DFT results

Si2SbTe2Se in Pm | rVV10 | average volume per atom 28.4 Å^3/atom
CsGaTe2 in Ama2 | r2SCAN | electron band mass 0.76 mₑ
La2FeAlO6 in C2/m, +2% biaxial strain in the (001) plane | PBEsol (remark: doubtful) | electron band mass 2.07 mₑ
Sc2Ir2Zn in Immm | LDA | theoretical electronic band gap 0.00 eV